Calculated properties

Within r2SCAN ΔSCF on r2SCAN+rVV10 geometries, a Cr atom (in C5CrO5; bonded to 5 C, and to O of the surface) of the adsorbed product of the step Cr(CO)6 → Cr(CO)5* + CO on hydroxylated α-Al2O3 (0001) facet with bridge-bonded OH at a surface concentration of 15.3/nm² (surface concentration Γ = 0.73 nm⁻²) (remark: its lab check passed, but had no case like this; its calibration, in a metal, may not carry over; the product may have lower forms; less sure for a transition metal in a compound) is found to have an EB(Cr 2p3/2) (adsorbate-free surface E_vac = 0, calibrated to one experimental line) of 579.60 eV.